Calculated properties

With PBEsol, we obtain for HfZrTa2Si4 (#47) a density of 9.452 g/cm³, a mean distance to the nearest neighbour of 2.624 Å, a lattice constant a of 3.692 Å, a lattice constant b of 4.667 Å, a lattice constant c of 7.585 Å and a mean distance from the Ta site to its 12 nearest neighbours of 2.849 Å. With PBE, we obtain for fluorite-type tin dioxide (#225) a density of 7.336 g/cm³, a mean distance to the nearest neighbour of 2.229 Å, a lattice constant a of 5.148 Å and a mean distance from the Sn site to its 8 nearest neighbours of 2.229 Å. Experiment gives SnO2 (cassiterite, P42/mnm) a density of 6.99 g/cm³ (gem-quality mineral).